Calculated properties

pristine Ru(0001) compared to β-Si3N4(0001) bearing OH (6.0 nm⁻²) and NH (6.0 nm⁻²), initial uptake of tricarbonyl(trimethylenemethane)ruthenium after the inhibitor 3-hexyne (100 Pa; a layer with a one-molecule gap in each cell wherever it stays), precursor gas at 10 Pa / transition-state theory on r2SCAN+rVV10 (no better than guessing on published processes) (remark: this method missed its lab check on sticking probabilities; first steps on ideal surfaces, not a film's selectivity; the limits are for a further step that takes 1 s or no time; the slab has a lower form; this approach missed its lab check on selectivity; uptake on Ru(0001) is rough; uptake on hydroxylated Si3N4 may be too low) / lower limit of log10 of the uptake rate on Ru(0001) over that on hydroxylated Si3N4 at 350 °C 1.5 / upper bound on log10 of the Ru(0001):hydroxylated Si3N4 uptake-rate ratio at 350 °C 4.0